Simulation summary

At the rev-vdW-DF2 level, the reaction CH3CH(CH3)NCCH3* → CH3CH(CH3)NCCH2* + H* on Ni/Si-terminated NiSi(111) (remark: this method missed its lab check) shows a transition-state energy relative to the adsorbed reactant of 1.17 eV.

According to RPBE//rev-vdW-DF2, HCN* → CN* + H* on Rh(211) has a transition-state energy relative to the adsorbed reactant of 0.34 eV and a transition-state energy referenced to the vapor-phase reactant of -0.97 eV.

At the r²SCAN+rVV10//rev-vdW-DF2 level, the transformation of surface-bound Mo(NH3)Br2 into surface-bound Mo(HBr)(NH2)Br on the Mo/N-terminated (001) facet of β-phase Mo2N (remark: the same calculation in rev-vdW-DF2 missed its lab check) shows a transition-state energy relative to the adsorbed reactant of 1.96 eV.

According to r²SCAN+rVV10//rev-vdW-DF2, Ru(acac)2 → Ru(CH3C(O)CHC(CH2)O)(acac) + H (all species adsorbed on Ru(0001)) (acac: acetylacetonate) (remark: the same calculation in rev-vdW-DF2 missed its lab check) has a transition-state energy relative to the adsorbed reactant of 0.16 eV.

At the RPBE//rev-vdW-DF2 level, the reaction Ti(CH3CH(CH3)OH)(CH3CH(CH3)O)N* → Ti(CH3CH(CH3)O)N* + CH3CH(CH3)OH* on N/Ti-terminated TiN(100) shows a transition-state energy relative to the adsorbed reactant of 0.79 eV.

According to optB88-vdW//rev-vdW-DF2, loss of one Cl from SiCl3OC(CH3)(CHC(CH3)(O))* to form SiCl2OC(CH3)(CHC(CH3)(O))* and Cl* on Si-terminated CoSi2(111) (remark: the same calculation in rev-vdW-DF2 missed its lab check; a lower, chelated state may have been missed) has a transition-state energy relative to the adsorbed reactant of 1.09 eV.

At the RPBE//rev-vdW-DF2 level, H elimination from adsorbed cyclo[CH2CH2CH2CHCH] to adsorbed cyclo[CH2CH2CHCHCH] plus adsorbed H on the Si-terminated TaSi2(10-12) surface shows a transition-state energy relative to the adsorbed reactant of 0.79 eV and a transition-state energy referenced to the vapor-phase reactant of 0.77 eV.

At the r²SCAN+rVV10//rev-vdW-DF2 level, Mo adatom formation via Mo(N(CH3)2)* → Mo* + N(CH3)2* on the Si-terminated (110) face of Mo3Si (remark: the same calculation in rev-vdW-DF2 missed its lab check) shows a transition-state energy relative to the adsorbed reactant of 0.81 eV.